{"compound": "Ru2NiAg", "space_group": "R-3m, no. 166", "method": "LDA", "electronic density of states near the Fermi level (within about 0.2 eV) [states/eV per atom]": 1.327, "average Fermi velocity [10⁵ m/s]": 3.075}